DFT results

(110) tetragonal MoO4Zr surface (I4_1/amd, #141), 8.8 Å thick film by HISS → calculated band gap 3.48 eV
AlN (Fm-3m) by hybrid DFT (HSE06) → calculated band gap 6.09 eV [expt.: AlN (phase not stated): band gap = 6.2 eV (298 K, second group's measurement, ±0.1 eV, optical absorption)]
(001) tetragonal Nb2W surface (I4/mmm, #139), 14.6 Å thick film by HSE03 → calculated band gap 0.00 eV
(001) orthorhombic C3Mg2 surface (Pnnm, #58), 7.4 Å thick film by hybrid DFT (HSE06) → calculated band gap 1.85 eV
(110) tetragonal CoInSc2 surface (P4/mmm, #123), 4.5 Å thick film by DFT-PBEsol → calculated band gap 0.00 eV
(010) orthorhombic CaPb4S5 surface (Immm, #71), 8.8 Å thick film by HSEsol → calculated band gap 1.64 eV
(001) cubic MgS2 surface (Pa-3, #205), 12.1 Å thick film by LAK → calculated band gap 3.13 eV
(100) tetragonal CoSi2TaZr surface (I-4m2, #119), 3.8 Å thick film by hybrid DFT (HSE06) → calculated band gap 0.00 eV
monoclinic SSc2Te2 (Cm, #8) by hybrid DFT (HSE06) → calculated band gap 0.67 eV
Ba2ZnAl2 (Immm) by HISS+SOC → calculated band gap 0.00 eV
monoclinic CuIrO3 (C2/m, #12) by hybrid DFT (HSE06) → calculated band gap 0.00 eV
trigonal ordered Hf0.5Zr0.5As0.5P0.5 (P-3m1, #164) by hybrid DFT (HSE06) → calculated band gap 0.00 eV